## monoclinic Al1 As3 Ga2 In1 P1 (Pm)
PBE+D3(BJ) results
alloy formation enthalpy from the Pm parent compounds InGa$_3$PAs$_3$ and InAl$_3$PAs$_3$: -3.365 meV/atom